First-principles data

GFN1-xTB (tight binding) predicts that rhombohedral GeSi$_{8}$C (No. 160) (at 8 GPa) has a volume of 18.6 Å3/atom.
r2SCAN predicts that orthorhombic Ru$_{2}$IrZn$_{6}$Pd$_{3}$ (No. 65) has a volume of 13.6 Å3/atom.